First-principles data

With PBEsol, we obtain for hexagonal Hf4CuZnN2 (P-6m2, #187) an incompressibility of 159 GPa.

Calculations on trigonal LuScN2 (P3m1, #156) with PET-OMat-S (machine-learned potential) yield an incompressibility of 184 GPa.